HSE06 on r2SCAN geometries run on amorphous Ga2O3, nearest metal to an H on metal at an O vacancy holding two H (charge 0) (remark: such values missed their lab check; a learned potential made the glass) finished: mean absolute ⁷¹Ga quadrupolar coupling constant C_Q over 16 sites where that atom is Ga = 22.3 MHz, absolute ⁷¹Ga C_Q (lowest of 16 sites where that metal is Ga) = 4.6 MHz, largest absolute ⁷¹Ga NQCC (C_Q) across 16 sites where that atom is Ga = 41.2 MHz, 1σ spread of the ⁷¹Ga NQCC (C_Q, absolute value) across 16 Ga-occupied sites = 10.6 MHz, mean ⁷¹Ga quadrupolar coupling strength C_Q (magnitude) over 7 sites bonded to 3 O and 1 H = 22.6 MHz, mean ⁷¹Ga quadrupolar coupling strength C_Q (magnitude) over 7 sites bonded to 4 O and 1 H = 24.2 MHz